DFT results

formula & symmetry & system & method & result \\
\hline
Na2MgSiS4 & I-42m & - & HSE06+BSE & refractive index at 589 nm with excitons 2.366 \\
monoclinic ordered Ga$_2$Te$_{2.5}$Se$_{0.5}$ & Cm, monoclinic & - & DFT (LDA) & formation energy -0.2 eV/atom \\
rhombohedral Sr$_2$Y & R$\bar{3}$m, rhombohedral & at the lattice parameters of Sr$_2$Ca & DFT (r2SCAN) & resistivity times mean free path, ρλ (in the basal plane) 22.36 10⁻¹⁶ Ω m²; resistivity times mean free path, ρλ (along c) 15.24 10⁻¹⁶ Ω m² \\
tetragonal Pd$_3$Pt & I4/mmm, tetragonal & - & DFT-PBEsol & resistivity times mean free path, ρλ (in the basal plane) 4.236 10⁻¹⁶ Ω m²; resistivity times mean free path, ρλ (along c) 4.606 10⁻¹⁶ Ω m² \\